cubic Tl3PBr6 (space group No. 225), at a pressure of 1 GPa by GLLB-SC => computed E_g^dir 0.849 eV
orthorhombic ordered Sc0.75In0.25N (space group No. 47) by PBEsol0 => computed E_g^dir 2.477 eV